DFT results

Crystal; System; Functional; Remark; Binding energy of N relative to a free N atom (positive if bound), Fermi level at the CBM of amorphous In3GaZn2O8 [eV]
O vacancy with added N near the amorphous Al2O3/amorphous In3GaZn2O8 interface; 0.6 Å into the a-In3GaZn2O8 from interface 2; hybrid DFT (HSE06); "one site in one model; a lower structure may be missing; not checked against measurements"; 4.90